Calculated properties

formula	space group	system	theory	result
La3 N2 Sn1	#139	-	DFT-LDA	density of electronic states g(E) within roughly 0.2 eV on either side of the Fermi level 0.602 states/eV per atom
Cd3 S3 Se2 Sn2	#44	-	GGA-PBEsol	mean atomic volume 29 Å³/atom
Bi1 In1 Pd2 Sn1	#12	-	MACE-MPA-0 (machine-learned potential)	incompressibility 64 GPa
Bi2As2Se3Te3	R3m	-	r2SCAN+rVV10	direction-averaged hole mass m_h (harmonic mean) 0.352 mₑ
Mg2 Tl1 Y3	#164	-	GGA-PBEsol	E_f -0.2 eV atom⁻¹
Ag1 Br3 Cl1 Fe1	#1	-	GGA-PBEsol	a-axis lattice constant 5.754 Å; b 5.789 Å; unit-cell parameter c 6.701 Å; crystallographic density D_x 4.076 g/cm3; mean nearest-neighbor separation 2.319 Å
InAl3As2P2	P3m1	-1% uniaxial strain along [11-20]	PET-OMAD-S (machine-learned potential)	elastic strain energy 0.709 meV/atom; σ (uniaxial, tension positive) -0.977 GPa
Fe3 Ge1 Mn2	#194	-	PBEsol+DMFT	largest persistent d-electron local moment in the paramagnet 3.552 μB; instantaneous d-shell moment (maximum over sites) 3.713 μB
Cr1 Hf1 Ir6	#123	-	SevenNet-l3i5 (machine-learned potential)	elastic stiffness coefficient c44 177.9 GPa; ν_H 0.303; aggregate compressional wave velocity V_P 4.936 km/s; transverse wave speed c_T in a polycrystalline solid 2.622 km/s; Debye temperature Θ_D from the average sound velocity 355.7 K
Ag2 Co2 Cu1 Rh1	#12	-	DFT-LDA	density of electronic states g(E) within roughly 0.4 eV on either side of the Fermi level 1.018 states/eV per atom; spin polarization near E_F -57.70 %; max. atomic spin moment m_s 1.734 μB
Be1 Mn1 S2	#122	-	r²SCAN	direction-averaged hole mass m_h (harmonic mean) 1.949 mₑ; max. atomic spin moment m_s 4.279 μB; optical transition energy (median) 6.884 eV
Co7 Cu1 N2	#123	-	HSE	max. atomic spin moment m_s 2.038 μB